When the elementary step NH3* + O* → NH2* + OH* on Pt(111) is calculated with rev-vdW-DF2 (remark: this method missed its lab check; the saddle is mainly another motion than the bond's breaking), the activation barrier from the separately adsorbed reactants is 1.88 eV.

When a vacuum-separated Hf0.5Zr0.5O2 (011) slab containing 6 cation planes and constructed from the non-centrosymmetric orthorhombic structure (space group Pca2_1) (polar axis: c, ordering: alternate Hf and Zr planes, adsorbates per 37 Å²: 1 OH⁻ on positive face, 1 H⁺ on negative face) is calculated with HSE06 on r²SCAN+rVV10 geometries (remark: not checked against measurements; the bare film is only metastable; sensitive to the arrangement of H), the change in ionisation energy from the bare film (from the bulk band edge, mean of both faces) is -0.13 eV.

We ran PBE0-D3(BJ)/SMD//B3LYP-D4 on the aqueous cleavage of the Sc-O bond of Sc(OH)F(H2O)-OSc(OH)2(H2O) (a cluster model of Sc2O3) by H2O2 (keeping its O-O bond) (3 further explicit waters, etchant at 1 mol/L, a path on which the metal first binds the new group) (remark: this method missed its lab check; the metal has fewer neighbors than in many solids, so may react far more easily than its film; the metal may hold too few waters; ωB97M-V's barriers on metals are below measured ones; forms with a further bridge, which can be much lower, were left out) and found that its Gibbs energy barrier at 25 °C (largest rise from the reactants or any minimum reached first, even off the path) is 36.2 kJ/mol and its log10 of the Eyring rate per bond in s⁻¹ (25 °C, 1 mol/L of etchant) is 6.5.

We ran RPBE on r²SCAN geometries on Pt on Hf's site in amorphous Hf41Si11N48 (mean over sites) (remark: not checked against measurements; a learned potential made the glass; some hops differ from the host atom's; some hops don't start from their lowest state; sites were chosen for an easy hop of the host's atom) and found that its binding energy to a neighbouring Hf vacancy (positive if they attract) is -0.78 eV.

We ran PBE0-D3(BJ)/SMD//B3LYP-D4 on the rupture of the Si–N linkage of Si(NH2)2F–N(SiH3)2 (a molecular model of silicon nitride) by H3PO4 and H3O⁺ acting together in water (explicit solvation by 3 extra waters, 1 molar etchant in preassociated form, associative channel) (remark: this method missed its lab check; probably overstates the barrier, as another protonated group would leave first; ωB97M-V's Si-N barriers are far below those from measured etch rates) and found that its Gibbs energy barrier at 25 °C (largest rise from the reactants or any minimum reached first) is 24.5 kJ/mol and its log10 of the Eyring rate per bond in s⁻¹ (25 °C, 1 mol/L of preassociated etchant) is 8.5.

We ran HSE on Al on Ti's site next to Y on Ti's site in anatase TiO2 (space group I41/amd) (in its lowest form at each charge) (remark: not checked against measurements) and found that its change in formation energy at a hydrostatic volume change of -1.5% (charge -2, Fermi level at the valence band top) is 240 meV, its change in formation energy at -2% biaxial strain in the (001) plane (charge -2, Fermi level at the valence band top) is 449 meV and its change in formation energy at -1% strain under uniaxial stress along [100] in the most favourable orientation (charge -2, Fermi level at the valence band top) is 91 meV.

When a metal-ferroelectric-metal stack of (111)-oriented Pca2_1 Hf0.5Zr0.5O2 and Ir(111) electrodes at zero bias (6 cation planes thick, ordered alloy, fcc Ir strained to fit the film, abrupt single-domain model, polarization counted from cubic fluorite, polarized from bottom to top, with one O vacancy just under cation plane 3 from the bottom (by its place in the cubic fluorite), on a site that is fourfold in the bulk, one per 45 Å², neutral cell) is calculated with r²SCAN+rVV10 (remark: not checked against measurements), the number of electrons that the defect gives the bottom electrode's own atoms (Bader) is 0.64 and the number of electrons that the defect gives the top electrode's own atoms (Bader) is 0.17.

When the recoil ejection of Ni from the surface of pristine (110) facet of NiAl (Ni kicked along the outward surface normal, bonded to the surface by 4 Ni-Ni and 6 Ni-Al bonds, 0.17 Å beneath the topmost atom, 0.92 nm² supercell, T = 0 K) is calculated with r²SCAN (remark: not checked against measurements), the frozen-atom removal energy (to take neutral Ni far away with every atom frozen) is 5.96 eV.

We ran r²SCAN+rVV10 on a loss peak (mostly the O-H stretch of weakly hydrogen-bonded OH bonded to Hf and Si) in the infrared difference spectrum (after less before, reacting groups only, field normal to the surface, 20 cm-1 line width) of the step (O)2HfCl2* + H2O → (O)2HfCl(OH)* + HCl (earlier: HfCl4 binds at O-H and loses Cl as HCl, then the grafted group loses Cl as HCl to another O-H) on amorphous SiO2 slab bearing 4.1 OH per square nanometer of surface (1.5 nm² surface cell) (remark: not checked against measurements; one small patch, and a learned potential made the glass; the product may have lower forms) and found that its infrared intensity lost (per cell, as that of one line of the same height) is 3.1 km/mol.

We ran harmonic transition-state theory on optB88-vdW//rev-vdW-DF2 on the reaction Ru(dmbd)(CO)3* → Ru(CH3C(CH)C(CH2)CH3)(CO)3* + H* on Ru(10-15) (dmbd: 2,3-dimethylbutadiene) (remark: the same calculation in rev-vdW-DF2 missed its lab check on barriers; it probably has a faster way to split) and found that its log10 of the forward rate constant in s⁻¹ (200 °C) is 7.9, its log10 of the forward rate constant in s⁻¹ (300 °C) is 8.8, its log10 of the forward rate constant in s⁻¹ (400 °C) is 9.5 and its log10 of the backward rate constant in s⁻¹ (300 °C, per site at unit coverages) is 0.7.

When the surface step Rh(CO)2(ads) → Rh(CO)(ads) + CO(ads) on Al/Rh-terminated RhAl(110) with a preadsorbed Al(CH3) coverage of 5.9 nm⁻² (supercell area of 1.01 nm²) is calculated with r²SCAN+rVV10//rev-vdW-DF2 (remark: the same calculation in rev-vdW-DF2 missed its lab check on clean surfaces' barriers; the layer rearranges into a higher form than its reference, and a lower one may exist; the saddle has no imaginary mode on a rigid slab), the reverse activation barrier from the separately adsorbed products is 1.23 eV.

We ran ωB97M-V//ωB97X-D3(BJ) on the gas-phase abstraction from the aluminum complex Al(N(CH3)2)3 by NH2, yielding Al(CH3NCH2)(N(CH3)2)2 and NH3 and found that its Eckart tunneling factor at the highest transition state (100 °C) is 1, its Eckart tunneling factor at the highest transition state (200 °C) is 1, its Eckart tunneling factor at the highest transition state (300 °C) is 1 and its Eckart tunneling factor at the highest transition state (400 °C) is 1.